First-principles data

LaAlO3 (amorphous), reaction La-O + H2 → La-H + H-O of one molecule with one La-O bond, barrier top at a typical 2.64 Å bond, attacked La 7-fold coordinated by O, leaving O bound to 2 Al and 1 La at 92° and 113° to the bond by r2SCAN+rVV10 (remark: a learned potential made the glass; other bonds change too; the attacked bond doesn't fully break) → partial-Hessian imaginary frequency (remaining host atoms fixed) 162 cm^-1, La···O separation of the attacked centre and the leaving atom 2.96 Å, separation between the La under attack and the incoming molecule's attacking H 2.36 Å, distance between the attacking H of the molecule and the transferred H 2.18 Å, d(O_leaving–H_transferred) 0.98 Å